Computed values

formula & symmetry & method & result \\
\hline
orthorhombic LuIrGe & Pnma, orthorhombic & DFT-r2SCAN & CIELAB lightness 71; CIE 1976 a* coordinate 0.00; CIELAB b* 0.00; CIELAB chroma 0.00 \\
Cu(OH)F & P21/c & r2SCAN+U+rVV10 & average Bader volume of Cu 9.4 Å^3; average Bader volume of O 13.3 Å^3; average Bader volume of H 1.5 Å^3; average Bader volume of F 14.3 Å^3 \\
cubic Gd$_2$CdSe$_4$ & Fd-3m, cubic & r2SCAN+rVV10 & volume 29.1 Å³/atom \\
orthorhombic Sc$_4$Se$_2$S & Cmmm, orthorhombic & DFT-r2SCAN & average Bader volume of Sc 15.5 Å^3; average Bader volume of Se 30.2 Å^3; average Bader volume of S 25.8 Å^3 \\